First-principles data

[Meep, on r²SCAN] CuSe (space group Cmcm): WGP extinction ratio at 365 nm = 7.1 dB, transmission of the wire grid at 365 nm = 77 %
[Meep, on r²SCAN] Ta5Mn3 (space group P4/mmm): WGP extinction ratio at 365 nm = 37.4 dB, transmission of the wire grid at 365 nm = 67 %
[Meep, on r²SCAN] AlHf₃O (space group Cmcm): WGP extinction ratio at 365 nm = 26.9 dB, transmission of the wire grid at 365 nm = 65 %
[Meep, on r²SCAN] Pd6Cu7 (space group I4/mmm): WGP extinction ratio at 365 nm = 21.2 dB, transmission of the wire grid at 365 nm = 65 %
[Meep, on r²SCAN+U] Magnéli phase V₅O₉: WGP extinction ratio at 365 nm = 6.9 dB, transmission of the wire grid at 365 nm = 83 %
[an index that was given by hand] antiperovskite InCo₃N, gap: HSE06, wavelength: 365, period: 100, width: 30, height: 150 (remark: with an index that was given by hand): WGP extinction ratio at 365 nm = 22.3 dB, transmission of the wire grid at 365 nm = 65 %, film n at 365 nm = 1.90, extinction coefficient κ of the film at a wavelength of 365 nm = 2.37
[Meep, on r²SCAN+rVV10] Y8C3N (space group R-3m): WGP extinction ratio at 365 nm = 16.0 dB, transmission of the wire grid at 365 nm = 67 %
[Meep, on r²SCAN+rVV10] LaSbTe (space group P4/nmm): WGP extinction ratio at 365 nm = 29.8 dB, transmission of the wire grid at 365 nm = 65 %